Task: estimate the PBEsol (partly with r2SCAN force constants) + T-matrix and Boltzmann transport result for Ir on Si's site in β-Si3N4 (P63/m) (charge +1, no free-carrier scattering, 1e20 defects/cm³) (remark: the same calculation in r2SCAN missed its lab check on dopants that give free carriers; the defect's scattering is probably a little low; this method makes the pure crystal's conductivity far too high).
Answer: mean phonon-defect scattering rate at 2 THz (force-constant perturbation only) 1.7 ns⁻¹, mean phonon-defect scattering rate at 3 THz (force-constant perturbation only) 16 ns⁻¹, mean phonon-defect scattering rate at 4 THz (force-constant perturbation only) 39 ns⁻¹, mean phonon-defect scattering rate at 6 THz (force-constant perturbation only) 180 ns⁻¹, mean phonon-defect scattering rate at 8 THz (force-constant perturbation only) 130 ns⁻¹ and mean phonon-defect scattering rate at 12 THz (force-constant perturbation only) 110 ns⁻¹

Task: estimate the PBEsol result for antipolar orthorhombic Hf0.5Zr0.5O2 (space group Pbca) in which scandium substitutes for 6.25% of the cations and hydrogen for 3.12% of the anions (zero external stress, random alloy modelled by one Hf15Zr15Sc2O62H2 SQS) (remark: not checked against measurements).
Answer: energy relative to the polar orthorhombic Pca2_1 phase -10.0 meV per formula unit